Crystal & Symmetry & System & Theory & Remark & Result \\
\hline
In₄CdP₄Se & R3m, rhombohedral & H interstitial defect (Hᵢ) & r²SCAN+rVV10 with HSE06 band edges & further charges may be stable & (+/-) level relative to the valence band maximum 1.17 eV; (+/-) level's depth below the conduction band minimum 0.08 eV \\
PrCsS₂ & R3̄m, rhombohedral & P substitutional on S (P_{S}) & HSE06 & further charges may be stable; 4f levels left out & (3+/0) level relative to the valence band maximum 1.09 eV; (3+/0) level's depth below the conduction band minimum 1.92 eV; acceptor ionization energy (0/-) 1.36 eV; (0/-) level's depth below the conduction band minimum 1.65 eV \\
BiYSe₃ & P2₁/m, monoclinic & H interstitial defect (Hᵢ) & HSE06 & - & (+/-) level relative to the valence band maximum 1.39 eV; (+/-) level's depth below the conduction band minimum 0.53 eV \\
CaZr(SO4)3 & R3c & Ca vacancy & HSE06 & - & (-/2-) level relative to the valence band maximum 1.69 eV; (-/2-) level's depth below the conduction band minimum 4.21 eV \\